Simulation summary

formula, symmetry, system, lab value, method, remark, result
Zr3Co4Ge2Si2, Immm, "neutral Zr vacancy (12-fold site), 33-atom cell", -, r2SCAN+rVV10, -, density of states within about 0.4 eV of the Fermi level 0.722 states/eV per atom
USi2, "I4_1/amd, no. 141", "(100) face, 7.7-Å-thick slab", USi2 (phase not stated): work function 3 eV (thermionic emission), GGA-PBEsol, -, work function 3.9 eV
TaSn3S2Se6, "P3m1, no. 156", "neutral Va_{S} (next to 3 Ta), supercell of 36 atoms", -, rVV10, -, density of states within about 0.4 eV of the Fermi level 0.259 states/eV per atom
Ca2MnO4, -, "(010) film, about 14 Å thick (on the ordered crystal's own axes), with Mg for the outermost Ca", -, HSEsol, -, net magnetic moment 0.4 μB/atom
Li2TlI2Cl, "I-42m, no. 121", -, -, r²SCAN, doubtful: the cell and its end members may not have kept one structure, energy of mixing from Li2TlI3 and Li2TlCl3 in the P-4m2 structure 28.18 meV/atom
Fe3Co8Ni2, "C2/m, no. 12", -, -, EAM (force field), -, shear modulus (Hill average) 55.02 GPa; Young's modulus (Hill average) 148.3 GPa; Poisson's ratio (Hill average) 0.348; longitudinal speed of sound in a polycrystal 5.231 km/s; transverse speed of sound in a polycrystal 2.525 km/s; elastic Debye temperature 377.7 K
CaPb4S5, "I4/m, no. 87", "Ga_{Pb}, sublattice concentration 1/12", -, r²SCAN, -, calculated widest gap near the Fermi level 0.678 eV; calculated gap between filled and empty levels 0.000 eV
Cs2TeI4, I4/mmm, -, -, GGA-PBEsol, -, calculated widest gap near the Fermi level 1.459 eV; calculated gap between filled and empty levels 1.459 eV